Q: What does r²SCAN+rVV10 give for the reaction H2O → OH* + H* (dissociative adsorption) on clean Pt(111) (1.07 nm² surface cell) (remark: its electronic state is in doubt)?
A: The q_Bader of the reacting O atom at the TS is -0.94 e and the q_Bader of the reacting H atom at the TS is 0.22 e.